DFT results

- cubic perovskite SrFeO3 [Pm-3m], +2% biaxial strain in the (111) plane, other dimensions held: r²SCAN mean NN distance 2.100 Å, shortest Fe–neighbor distance in the first coordination shell 1.943 Å, longest Fe–neighbour distance in the first coordination sphere 1.943 Å